Crystal; Space group; System; Method; Remark; Result
m-hafnia; -; titanium–zirconium defect pair (Ti_{Hf}–Zr_{Hf}), charge -2, spin 1, about C1 symmetry, nucleus: Hf with 7 O at 2.05 to 2.27 Å, 3.39 Å from the atom with the most spin; r²SCAN on HSE06 geometries; -; Voronoi spin population of the atom 0.016 electrons
4H-SiC; P63mc; Mg on Si's site next to Si on C's site, 4H polytype, charge -1, spin 1/2, on the quasi-cubic site of C and the quasi-cubic site of Si, about C3v symmetry, nucleus: C with 4 Si at 1.88 to 1.89 Å, 4.26 Å from the atom with the most spin, mean of 3 alike; r²SCAN on HSE06 geometries; -; Voronoi spin population of the atom 0.001 electrons
zinc-blende GaP; F-43m; Ga on P's site, charge 0, spin 1, about C3v symmetry, nucleus: P with 4 Ga at 2.33 to 2.36 Å, 4.0 Å from the atom with the most spin, mean of 3 alike; hybrid DFT (HSE06); the ground state is unsure; "Voronoi spin population of the atom 0.021 electrons; s-orbital spin population in the atom's PAW sphere 0.001 electrons; p-projected spin magnetization within the atom's PAW sphere 0.011 electrons; d contribution to the site's PAW-sphere spin magnetisation 0.001 electrons"
zircon-type ZrSiO4; -; fluorine–vacancy defect pair (F_{O}–V_{O}), charge -2, spin 1/2, about Cs symmetry, nucleus: F with 2 Zr at 2.08 to 2.26 Å, part of the defect, 4.32 Å from the atom with the most spin; PBEsol on HSE06 geometries; -; Voronoi spin population of the atom 0.000 electrons
carbon (C); No. 227; substitutional yttrium impurity, charge +2, spin 3/2, about C3v symmetry, nucleus: C with 3 C at 1.48 to 1.51 Å and 1 Y at 2.00 Å, with the most spin, mean of 3 alike; r²SCAN on HSE06 geometries; the ground state is unsure; Voronoi spin population of the atom 0.557 electrons
cubic Y2O3; Ia-3; Al on Y's site next to Hf on Y's site, charge 0, spin 1/2, on the Y site with 6 O at a mean 2.28 Å and the Y site with 6 O at a mean 2.28 Å, about C1 symmetry, nucleus: Y with 6 O at 2.24 to 2.38 Å, 3.79 Å from the atom with the most spin; DD-PBE0 on HSE06 geometries; -; Voronoi spin population of the atom 0.112 electrons
zinc-blende SiGe; F-43m; Ag on Si's site, an ordered alloy, charge -2, spin 1/2, about C1 symmetry, nucleus: Ge with 3 Si at 2.37 to 2.39 Å and 1 Ag at 2.49 Å, with the most spin; r²SCAN on HSE06 geometries; -; Voronoi spin population of the atom 0.241 electrons
diamond cubic Si; Fd-3m; Bi on Si's site next to Te on Si's site, charge 0, spin 1/2, about C3v symmetry, nucleus: Si with 4 Si at 2.35 to 2.36 Å, 5.72 Å from the atom with the most spin, mean of 6 alike; DD-PBE0 on HSE06 geometries; probably depends on the cell's size; Voronoi spin population of the atom 0.006 electrons
β-silicon nitride; -; niobium substituting for silicon, charge 0, spin 1/2, about Cs symmetry, nucleus: Si with 4 N at 1.70 to 1.73 Å, 3.2 Å from the atom with the most spin; PBEsol on HSE06 geometries; -; Voronoi spin population of the atom 0.008 electrons
gallium nitride (GaN); -; manganese–tin defect pair (Mn_{Ga}–Sn_{Ga}), charge +1, spin 2, about C1 symmetry, nucleus: Sn with 4 N at 2.02 to 2.05 Å, part of the defect, 3.27 Å from the atom with the most spin; r²SCAN on HSE06 geometries; -; Voronoi spin population of the atom 0.010 electrons
tetragonal STO; -; cobalt substituting for titanium, charge -2, spin 3/2, about Ci symmetry, nucleus: Ti with 6 O at 1.81 to 2.05 Å, 3.86 Å from the atom with the most spin, mean of 4 alike; PBEsol on HSE06 geometries; some of the distortion may be the host's own; Voronoi spin population of the atom 0.002 electrons
monoclinic zirconium dioxide; No. 14; carbon–niobium defect pair (C_{O}–Nb_{Zr}), charge 0, spin 1/2, on the O site with 4 Zr at a mean 2.21 Å, about C1 symmetry, nucleus: Zr with 6 O at 2.04 to 2.29 Å and 1 C at 2.38 Å, 2.38 Å from the atom with the most spin; PBEsol on HSE06 geometries; this charge is never the stable one; Voronoi spin population of the atom 0.067 electrons